Within strained cells' levels (r²SCAN, without spin-orbit coupling), BiSb3Se6 in P21/m is found to have a conduction-band deformation potential of 2.7 eV.
wurtzite BeO in P63mc was studied in PBEsol, with HSE06's band energies, where its percentage of hole resistivity due to acoustic phonon scattering (rounded to the nearest 5%) equals 20 %, its hole transport relaxation time τh equals 90 fs, its hole mobility μh along the tetragonal, trigonal or hexagonal c axis equals 170 cm²/Vs, its μp along the axis of maximum hole mobility, from full matrix elements equals 170 cm²/Vs, its absolute value of the Seebeck coefficient S at p = 10¹⁸ cm⁻³ (p-type, same model) equals 550 uV/K and its valence-band DOS mass m*_DOS based on HSE06 band energies equals 2.04 m_0.
Within r²SCAN with independent particles and HSE06's gap, where absorption reaches 1 per μm, Bi4O7 in P-1 (remark: by direct transitions alone, 0.21 eV above the indirect gap) is found to have a threshold energy hν for an absorption coefficient of 1 per micron of 2.61 eV.
The (100) surface of Ag2HgGeS4 in Pc was studied in r2SCAN, where its surface formation energy equals 0.33 J m⁻².
S4Sn3Sr in Pm was studied in r²SCAN's bands fitted to HSE06's (with spin-orbit coupling), where its E_CBM − E_VBM of the bands used (HSE06+SOC) equals 1.04 eV.
AgAl3Sb2Te2 in P-4m2 was studied in r²SCAN+rVV10, where its shear modulus equals 22 GPa and its elastic modulus (E) equals 58 GPa.
CsF6MgV in Imma (temperature: 300) was studied in HSE06 (remark: without scattering by spins), where its highest principal lattice thermal conductivity at room temperature from the Peierls–Boltzmann equation with the HSE06 hybrid functional equals 1.77 W/m·K, its average lattice thermal conductivity without isotope scattering at room temperature from the Boltzmann transport equation using HSE06 equals 1.62 W/m·K, its BTE-calculated a-axis lattice thermal conductivity κL at room temperature at the HSE06 level equals 1.77 W/m·K, its b-axis lattice thermal conductivity at room temperature (HSE06, phonon BTE) equals 1.59 W/m·K and its lattice thermal cond. κ_latt ∥ c (T = 300 K, HSE06, Boltzmann eq.) equals 1.47 W/m·K.
La3S6Y in R-3 (temperature: 300) was studied in PBEsol, where its phonon contribution to the thermal conductivity along c at room temperature (Peierls–Boltzmann equation, GGA-PBEsol) equals 2.81 W/m·K.
SiZr2 in I4/mcm was studied in r²SCAN with the coupling to phonons, where its Sommerfeld coefficient γ (r2SCAN, SOC-corrected where applicable) equals 3.77 mJ/(mol K²).
Ca5Ga6O14 in Cmc21 was studied in PBE0, where its εs equals 10.6.
Cr2Si2O7 in C2/m was studied in r²SCAN+U+rVV10, where its shear modulus equals 90.8 GPa and its elastic modulus (E) equals 236 GPa.
Within perturbation theory for the dielectric response (r²SCAN), S in P3221 is found to have an optical dielectric constant entering the Fröhlich polaron model of 5.50.
Hg4In5Te in R-3m was studied in r²SCAN+rVV10, where its shear modulus equals 11 GPa and its elastic modulus (E) equals 29 GPa.
The (01-12) face of HfIn in R-3m was studied in r2SCAN, where its surface formation energy equals 0.94 J m⁻².
pyrochlore Lu2O7V2 was studied in r²SCAN+U, where its min. optical phonon freq. equals 35 1/cm.
Mg2N3Nb in P21/c (temperature: 300, grain: 50) was studied in Boltzmann equation in the hybrid HSE06, where its orientationally averaged κph at room temperature from the BTE with HSE06 force constants equals 7.26 W/m·K, its lowest principal lattice thermal conductivity (LTC) at room temperature from an HSE06 phonon BTE calculation equals 6.53 W/m·K, its κL anisotropy (max/min) at room temperature from the HSE06 phonon BTE equals 1.21, its average phonon linewidth-to-frequency ratio at room temperature from the Boltzmann transport equation with HSE06 equals 2.06 % and its average lattice thermal conductivity at room temperature for a grain size of 50 nm (HSE06) equals 3.9 W/m·K.